First-principles data

HSE06-D3(BJ)//r²SCAN+rVV10 run on (110) surface of silicon with every outermost atom terminated by a single hydrogen atom, etch step (*Si)(*SiH)2SiH + F2(g) → (*Si)(*SiH)2SiF + HF(g) (F2 replacing H), 1.25 nm² cell (remark: not checked against measurements) finished: ΔE_rxn with reactants and products at infinite separation = -6.65 eV
r²SCAN+rVV10 run on surface of amorphous Al2O3, initially clean, with HBr adsorbed at an areal density of 0.9 nm⁻², 1.11 nm² cell (remark: a rebuilt layer, which a real surface needn't reach; one patch of a glass that a learned potential made) finished: pre-modification mean Bader charge of surface Al that becomes bonded to 1 added Br = 2.56 e, q_Al from Bader analysis, averaged over surface Al with 1 bonded added Br, after modification = 2.54 e, mean Al–O back-bond length before modification, for back bonds that stay intact, surface Al bonded to 1 of the added Br = 1.725 angstrom, average length of the unbroken Al–O back bonds after surface modification, for surface Al atoms with 1 added Br attached = 1.771 angstrom
PBEsol on r²SCAN+rVV10 geometries run on freestanding (001)-oriented Hf0.5Zr0.5O2 thin film 6 cation layers thick, cut from the ferroelectric orthorhombic Pca2_1 phase, polar axis c, Hf and Zr in alternate planes, 1×2 cell, with 2 × (OH⁻ added on the positive face and H⁺ added on the negative face), doped with 2 Sm for Hf and 1 O vacancy per 53 Å² cell, dopants in the outermost cation layer at the polarization's positive face (remark: not checked against measurements; includes a lasting rearrangement of the host) finished: Sm incorporation energy from bixbyite Sm2O3 with monoclinic HfO2 formed = -0.458 eV per Sm
ωB97M-V/SMD//B3LYP-D4 run on aqueous Si(OH)3-Ge(GeH3)3 + HF2⁻ reaction (Si–Ge cleavage, SiGe cluster model), 3 further explicit waters, etchant at 1 mol/L, associative path (remark: this method missed its lab check) finished: Gibbs energy change ΔG for forming the prereaction complex from the separated reactants at 25 °C = 1.2 kJ mol⁻¹, Gibbs free energy change at 25 °C from the separated reactants to transition state 1 (Si-F bond-forming step) = 50.7 kJ mol⁻¹, free energy of intermediate 1 (adduct) at 25 °C with respect to the separated reactants = 21.2 kJ mol⁻¹, ΔG(isolated reactants → transition state 2) for cleavage of the Si–Ge bond at 25 °C = 25.7 kJ mol⁻¹, ΔG of the second intermediate vs. separated reactants (bond broken, new group bound to the center, 25 °C) = -10.0 kJ mol⁻¹, free energy at 25 °C of the third activated complex (3 hydrogen transfers) with the separated reactants taken as zero = 18.8 kJ mol⁻¹
r2SCAN run on IrSi (Pnma, #62), MnP-type structure, axes b < a < c, in shear on (001) along [010], other stresses relaxed (remark: this method missed its lab check) finished: ideal shear strength (first maximum of the true stress) = 14.8 GPa, ratio of ideal shear strength to shear modulus = 0.112
r2SCAN run on wurtzite GaN (P63mc), Cd on Ga's site next to Mn on Ga's site, in its lowest form at each charge (remark: not checked against measurements) finished: lowest principal value of the elastic dipole tensor for q = -1, EF = E_VBM (positive = expansive) = 8.0 eV, elastic dipole P_mid (intermediate eigenvalue, positive for outward expansion of the crystal), charge -1, EF = VBM = 12.9 eV, maximum eigenvalue of the elastic dipole tensor Pij for q = -1 and EF = E_VBM (positive = expansive) = 13.9 eV
r²SCAN+rVV10 run on hydrogenated amorphous silicon carbon nitride (SiCN:H) with 21 at.% H (model composition Si46N32C26H28), reaction Si-H + HBr → Si-Br + H2 of one molecule with one Si-H bond, at one 1.5 Å bond picked as typical, with the attacked Si bonded to H at 1.50, C at 1.78, C at 1.82 and C at 1.97 Å, and the leaving H to 1 Si, at the transition state (remark: the glass is a bond-switching model; other bonds change too) finished: imaginary-mode wavenumber with the rest of the host held rigid = 78 cm^-1, Si(attacked)–H(leaving) distance = 2.41 angstrom, distance from the molecule-derived Br to the attacked Si site = 3.22 angstrom, d(Br_molecule–H_transferred) = 2.32 angstrom, leaving-H to transferred-H distance = 0.76 angstrom
DD-PBE0 on HSE06 geometries run on monoclinic HfO2 (P2_1/c, #14), complex formed by La on the Hf site and S on the O site (La(Hf)–S(O)), charge 0, spin 1/2, on the O site with 3 Hf at a mean 2.08 Å, about C1 symmetry, nucleus: Hf with 6 O at 2.05 to 2.20 Å and 1 S at 2.49 Å, 2.49 Å from the atom with the most spin (remark: this charge is never the stable one; the isotropic part lacks core polarization) finished: A_iso(¹⁷⁷Hf) = -11.6 MHz, ¹⁷⁷Hf anisotropic hyperfine parameter b (A∥ = a + 2b) = -0.61 MHz
HISS run on rutile SnO2 (P4_2/mnm, #136), C on the O site (C(O)), net spin 1 μB at charge +5 and 0 μB at charge +4, in a metastable form at charge +4 (remark: it has rearranged away from the named sites; one charge is never the lowest (negative U); the same atoms are lower as another defect; an unsure charge correction; such values missed their lab check) finished: E(q = +5, Req of q = +4) − E(q = +5, Req of q = +5) = 1.22 eV, electron–phonon coupling strength (Huang–Rhys factor) in charge state +5, from the geometry of charge state +4 = 57, effective vibrational quantum ħΩ at charge +5 along the generalized coordinate Q between charge states +5 and +4 = 17 meV, E(q = +4, Req of q = +5) − E(q = +4, Req of q = +4) = 0.87 eV, electron–phonon coupling strength (Huang–Rhys factor) in charge state +4, from the geometry of charge state +5 = 35, effective vibrational quantum ħΩ at charge +4 along the generalized coordinate Q between charge states +5 and +4 = 19 meV
PBEsol run on α-cristobalite SiO2(101) with 4.9 single silanols per nm², band of the O-H stretch of OH bonded to Hf (the highest in wavenumber of 3 such; one mode per cell) at the reacting site after the step O-Hf(C5H5)(OH)2* + H2O → O-Hf(OH)3* + CpH (earlier: HfCp(NMe2)3 binds at O-H and loses NMe2 as HNMe2, then H2O replaces the grafted group's NMe2 with OH, releasing HNMe2 (twice)), 1.6 nm² cell (remark: not checked against measurements; the product may have lower forms) finished: IR intensity per cell with the field normal to the surface = 54 km/mol
HSE06 on r²SCAN geometries run on amorphous mixed oxide of indium, gallium and zinc in the atomic proportions 2:3:1, H atom (neighbours In at 1.82 Å (which has 4 O); nearest O at 2.60 and 2.68 Å; H at 2.24 Å) at an O vacancy holding two H (charge 0; as two H on metals; the missing O was bonded to 2 In and 2 Ga; nearest metals Ga at 2.2 Å, In at 2.3 Å, In at 2.4 Å, Ga at 2.5 Å and In at 3.4 Å) (remark: such values missed their lab check, which had only other elements; a learned potential made the glass) finished: ²H quadrupolar coupling constant (C_Q) = 0.048 MHz, quadrupole asymmetry parameter η = 0.11
DD-PBE0 on r²SCAN geometries run on interstitial Au in fluorinated silica glass (SiOF) containing 7% F, charge 0, mean over cells' lowest sites (remark: not checked against measurements; the glass is a bond-switching model) finished: dissolution energy with respect to a free Au atom = 0.13 eV